Computed values

Q: What does r²SCAN give for monoclinic yttrium oxytungstate?
A: The E_form is -3.32 eV/atom.
In the lab, it shows a formation enthalpy of -2929 kJ/mol, or -3.373 eV/atom.

Q: What does r2SCAN+rVV10, against HSE06's band edges give for B on C's site in PtCOI2 [C2/c]?
A: The min(E_T − E_V, E_C − E_T) for the deepest defect level is 0.92 eV and the dopant acceptor level above the VBM is 0.92 eV.

Q: What does HSE give for Mg2Sc2Sn2O9 [#147]?
A: The calculated minimum direct band gap is 4.34 eV, the density is 5.02 g/cm³ and the formation energy ΔE_cp relative to the most competing phases is 44 meV atom⁻¹.

Task: estimate the r2SCAN+rVV10 result for In3AlSb2As2 [#17].
Answer: density 5.34 g/cm³, formation energy ΔE_cp relative to the most competing phases 45 meV atom⁻¹ and cohesive energy (E_coh) 3.22 eV/atom

Task: estimate the the study of doping limits (r2SCAN, against HSE06's band edges) result for CuPt-ordered In2AsP [#160].
Answer: n-type doping limit below the conduction band minimum -1.06 eV and p-type doping limit above the VBM -0.48 eV

Q: What does r²SCAN give for Hf3Os2Hg2 [#139]?
A: The bulk elastic modulus is 135 GPa.

Task: estimate the r²SCAN result for Ca2IrTaO6 [#14].
Answer: net magnetization 0.00 Bohr magnetons per atom

Q: What does r2SCAN+U give for LaCu2NiFe4O12 [#71]?
A: The net magnetization is 0.00 Bohr magnetons per atom.

Task: estimate the HSE result for pyrophanite (MnTiO3) [R-3].
Answer: E_form -2.75 eV/atom
Measurements on it find a formation enthalpy of -1358.6 kJ/mol (pyrophanite, 298.15 K).

Q: What does r2SCAN+rVV10 give for Rb3SeS4 [#5]?
A: The mean atomic volume is 29.8 Å3/atom.

Q: What does r²SCAN give for Be5Sb2Te4 [#141]?
A: The bulk elastic modulus is 58 GPa.

Task: estimate the r²SCAN result for Na3AlO3 [#2].
Answer: net magnetization 0.00 Bohr magnetons per atom

Task: estimate the r²SCAN result for NaZr3O2N2 [#166].
Answer: shear modulus of elasticity 94 GPa and modulus of elasticity in tension 235 GPa

Q: What does r²SCAN give for SrMo2O7 [#166]?
A: The calculated VBM–CBM gap is 4.30 eV.

Q: What does HSE give for MgBeAsN3 [Cc]?
A: The calculated minimum direct band gap is 4.97 eV, the calculated E_gap with SO coupling is 4.97 eV, the density is 4.13 g/cm³ and the formation energy ΔE_cp relative to the most competing phases is 54 meV atom⁻¹.

Q: What does r2SCAN+U, scaled to measurement give for CsZnPH4Br4 [#14]?
A: The Mn²⁺ emission energy (r2SCAN+U) is 2.35 eV.